Calculated properties

ReFeAl$_2$ (#129) by r2SCAN meta-GGA → mass density 9.39 g/cm3, cohesive energy 5.08 eV/atom, electronic DOS g(E$_F$) 0.49 per eV per atom
Fe$_5$Nb$_2$O$_{12}$ (#146) by r²SCAN+rVV10 → mass density 5.26 g/cm3, cohesive energy 5.92 eV/atom
Ba$_2$AsCl (#166) by r2SCAN meta-GGA → mass density 4.34 g/cm3, energy relative to the most stable decomposition products -33 meV atom⁻¹, cohesive energy 4.07 eV/atom
CaZnPb (#186) by r2SCAN meta-GGA → mass density 6.98 g/cm3, energy relative to the most stable decomposition products -15 meV atom⁻¹, cohesive energy 2.62 eV/atom, electronic DOS g(E$_F$) 0.10 per eV per atom
NaLaZn$_2$Ge$_2$ (#164) by r2SCAN meta-GGA → mass density 5.64 g/cm3, cohesive energy 3.12 eV/atom, electronic DOS g(E$_F$) 0.12 per eV per atom
Pb2FeO2(PO4) (Cmcm) by r²SCAN+U → mass density 6.72 g/cm3, energy relative to the most stable decomposition products 160 meV atom⁻¹
NaCuTe (#215) by r2SCAN meta-GGA → mass density 4.37 g/cm3, energy relative to the most stable decomposition products 236 meV atom⁻¹, cohesive energy 2.79 eV/atom
GdBi$_2$O$_4$Br (#123) by r2SCAN meta-GGA → mass density 8.43 g/cm3, energy relative to the most stable decomposition products -79 meV atom⁻¹, cohesive energy 4.79 eV/atom
Ti$_3$Ni$_3$Si$_2$B (#189) by DFT (PBE) → mass density 5.78 g/cm3, cohesive energy 5.75 eV/atom, electronic DOS g(E$_F$) 0.47 per eV per atom
WI$_3$ (#193) by r²SCAN+U+rVV10 → mass density 6.30 g/cm3, energy relative to the most stable decomposition products 25 meV atom⁻¹
UVF6 (Fm-3m) by r²SCAN+U → mass density 4.35 g/cm3
LaNiSi (#109) by r2SCAN meta-GGA → mass density 6.11 g/cm3, cohesive energy 5.15 eV/atom, electronic DOS g(E$_F$) 0.81 per eV per atom
MgGa2ZrN4 (P-3m1) by r²SCAN+rVV10 → mass density 5.59 g/cm3, energy relative to the most stable decomposition products 154 meV atom⁻¹, cohesive energy 5.17 eV/atom
LiBe(SO$_4$)F (#9) by r2SCAN meta-GGA → mass density 2.31 g/cm3, cohesive energy 4.83 eV/atom
MnS (#129) by r²SCAN+rVV10 → mass density 3.69 g/cm3, energy relative to the most stable decomposition products 89 meV atom⁻¹, cohesive energy 4.29 eV/atom [observed: MnS (Fm-3m): cohesive energy = 773.7 kJ/mol (298.15 K, atomisation enthalpy at 298 K); MnS (alabandite, Fm-3m): density = 4.05 g/cm³ (given as specific gravity, natural mineral)]
LiBeP (#129) by r2SCAN meta-GGA → mass density 1.99 g/cm3, energy relative to the most stable decomposition products -125 meV atom⁻¹, cohesive energy 3.59 eV/atom [observed: density = 1.98 g/cm³ (anti-PbFCl type)]
Sr$_2$Ir$_3$Cu$_7$ (#191) by r2SCAN meta-GGA → mass density 10.13 g/cm3, cohesive energy 4.45 eV/atom, electronic DOS g(E$_F$) 0.547 per eV per atom
Pb2ScRuO6 (C2/m, No. 12) by r2SCAN meta-GGA → mass density 8.47 g/cm3, cohesive energy 5.17 eV/atom
La$_2$Cr$_3$Au$_9$ (#115) by DFT (PBE) → mass density 13.23 g/cm3, cohesive energy 3.82 eV/atom, electronic DOS g(E$_F$) 0.61 per eV per atom
Mg$_2$HgZnPo$_4$ (#82) by r²SCAN+rVV10 → mass density 6.75 g/cm3, energy relative to the most stable decomposition products 26 meV atom⁻¹, cohesive energy 2.40 eV/atom
BaSnTeO6 (P312) by r2SCAN meta-GGA → mass density 5.56 g/cm3, cohesive energy 4.69 eV/atom
TiV$_6$Ge$_6$ (#191) by r2SCAN meta-GGA → mass density 6.80 g/cm3, energy relative to the most stable decomposition products 13 meV atom⁻¹, cohesive energy 4.72 eV/atom, electronic DOS g(E$_F$) 0.39 per eV per atom
ScHfCN (R-3m) by r2SCAN meta-GGA → mass density 8.56 g/cm3, energy relative to the most stable decomposition products 114 meV atom⁻¹, cohesive energy 7.22 eV/atom, electronic DOS g(E$_F$) 0.077 per eV per atom
NaMn2N3 (C2/m) by r2SCAN meta-GGA → mass density 5.19 g/cm3, energy relative to the most stable decomposition products 60 meV atom⁻¹, cohesive energy 4.05 eV/atom, electronic DOS g(E$_F$) 0.13 per eV per atom